Computed values

Within HSE06 hybrid DFT, La2AgIr3Ge4 [C222] is found to have a DOS within ~0.4 eV of EF of 0.447 states/eV per atom.